crystal, symmetry, system, theory, remark, result
"amorphous Si3N4 film surface with NH2 and NH site densities of 4.3 and 4.3 nm⁻², respectively", -, "reaction [C5HF6O2]* + Ru(EtCp)2 → EtCp* + [C5HF6O2]Ru(EtCp) (Ru(EtCp)2 = bis(ethylcyclopentadienyl)ruthenium) at a full inhibitor layer of hexafluoroacetylacetone (enol) (bound by Hhfac + NH2* → C5HO2F6* + NH3; 1.7 per nm²), less one molecule per cell,, 1.16 nm² cell, gas at 10 Pa", transition-state theory on r2SCAN+rVV10, "not checked against measurements; from a constrained structure, not a true saddle; its edge-sharing tetrahedra may be unusually reactive; one patch of a glass that a learned potential made; the final products' energy is unknown; the slab has a lower form; with estimated vibrations", "log10 of the net rate per site in s⁻¹, ignoring competing reactions (150 °C) -56.8; log10 of the net rate per site in s⁻¹, ignoring competing reactions (250 °C) -46.2; log10 of the net rate per site in s⁻¹, ignoring competing reactions (350 °C) -39.0"
a-InGaZnO4 at a low density of 4.75 g/cm³, -, "Zn atom (bonded to 4 O; to 5 O without the defect; 2.50 Å from the defect) at an O vacancy holding two H (charge 0; as two H on metals; the missing O was bonded to 2 In, 1 Ga and 1 Zn; nearest metals In at 2.0 Å, Ga at 2.3 Å, In at 2.5 Å, Zn at 2.5 Å and Zn at 3.4 Å)", DFT (r2SCAN), such values missed their lab check; a learned potential made the glass, quadrupole coupling C_Q of ⁶⁷Zn -44.4 MHz; field-gradient asymmetry η 0.76
dried a-SiO2 slab with a free OH coverage of 1.4 nm⁻² and strained Si exposed at the surface, -, "N atom (bonded to 2 C and Hf; one of 2 alike) of intact adsorbed Hf(NEtMe)4, coverage 0.69 per nm²", PBEsol ΔSCF on r2SCAN+rVV10 geometries, "not checked against measurements; one small patch, and a learned potential made the glass; the surface is metastable, as it has a lower form; at best metastable, as a reacted form is lower", core-level N 1s binding-energy shift (relative to N bonded to 2 C and Hf in gaseous Hf(NEtMe)4) 0.26 eV
amorphous Ga-Zn oxide (Ga:Zn = 1:1), -, "O atom (bonded to 3 Ga; 3.19 Å from the defect) at an O vacancy holding two H (charge +2; as one H on metal and a hydroxyl; the missing O was bonded to 2 Ga and 1 Zn; nearest metals Ga at 1.7 Å, Ga at 2.1 Å, Zn at 2.2 Å, Zn at 3.3 Å and Zn at 3.5 Å)", DFT (r2SCAN), "not checked against measurements; a learned potential made the glass; without the cell's charged background, about 0.2 eV higher per unit of positive charge; with the core hole its sign may differ", initial-state O 1s binding-energy shift (relative to its element's mean in the defect-free film) 0.22 eV; initial-state O 1s binding-energy shift (relative to the same atom without the defect) -0.04 eV
gaseous YCl2(OMe), -, -, PBE0-D3(BJ), -, dipole moment 3.21 D; HOMO energy -8.36 eV; calculated HOMO-LUMO gap 6.07 eV; zero-point energy 113.1 kJ/mol; standard entropy at 298 K 405 J/(mol K); harmonic wavenumber of the strongest infrared band 1201 cm-1
silicon (space group Fd-3m) substitutionally doped with indium to 7.7×10²⁰ atoms/cm³ (1.56 atomic percent), -, "periodic array of neutral dopants, at the undoped r2SCAN lattice", DFT (r2SCAN), not checked against measurements, calculated change in the band gap from the dopants' lattice strain alone 0.016 eV
"tetragonal (P42/nmc) phase of Hf0.5Zr0.5O2 doped with Mg on 3.12% of cation sites, with 1.56% of the O sites vacant for charge compensation", -, "clamped to the polar phase's (111) plane at -2% biaxial strain, in its own lowest orientation, one quasi-random Zr16Hf15MgO63 cell", r2SCAN+rVV10, "the tetragonal cell is distorted, and is tetragonal only on average", effective coordination number of Mg 4.9; mean bond length of Mg 2.062 Å; effective coordination number of Hf 6.5; mean bond length of Hf 2.124 Å; effective coordination number of Zr 6.6; mean bond length of Zr 2.144 Å
O2 on Ru(0001) with every fcc hollow filled by H, -, "coverage 0.99 per nm², reacted: O2H (with H from the surface, on Ru)", r2SCAN+rVV10, not checked against measurements; other products may be lower, reactive adsorption energy from the gas (negative if exothermic) -1.27 eV
the gas-phase dissociative electron attachment e⁻ + 1-C4F8 → C2F5⁻ + C2F3, -, parent molecule: octafluoro-1-butene, ωB97M-V//ωB97X-D3(BJ), not checked against measurements, thermochemical threshold energy at 0 K 2.69 eV
zinc-blende SiC, -, "N_{i} migration, path: the lowest for long-range travel, charge +1", DFT (r2SCAN), a change of spin could lower the barrier; not checked against measurements, lowest principal value of the saddle's elastic dipole less the ground state's orientation average (positive if it expands the crystal) -12.0 eV; middle principal value of the saddle's elastic dipole less the ground state's orientation average (positive if it expands the crystal) -3.7 eV; highest principal value of the saddle's elastic dipole less the ground state's orientation average (positive if it expands the crystal) 9.6 eV
Mo2IrB2, Pnnm, "r2SCAN structure, axes c < a < b", HSE06 + Boltzmann transport with a constant mean free path, the same calculation in r2SCAN missed its lab check; the mean Hall coefficient's sign depends on the scattering that is assumed, ordinary weak-field Hall coefficient at 295 K (negative if electron-like) (field along a) -2.99 ×10⁻¹⁰ m³/C; ordinary weak-field Hall coefficient at 295 K (negative if electron-like) (field along b) 0.599 ×10⁻¹⁰ m³/C; ordinary weak-field Hall coefficient at 295 K (negative if electron-like) (field along c) 3.16 ×10⁻¹⁰ m³/C; ordinary weak-field Hall coefficient at 295 K (negative if electron-like) (averaged over directions) 0.255 ×10⁻¹⁰ m³/C
aqueous equilibrium [La(H2O)9]³⁺ + C2H4O7P2⁴⁻ ⇌ [La(C2H4O7P2)(H2O)5]⁻ + 4 H2O, -, "ligand, in any protonation state: 1-hydroxyethane-1,1-diphosphonate", r2SCAN-D4/SMD//B3LYP-D4 with 12 explicit outer waters, the same calculation in ωB97M-V/SMD missed its lab check; the method's mean absolute error on like measurements is 1.9 log units, log10 of the binding constant at 25 °C 13.6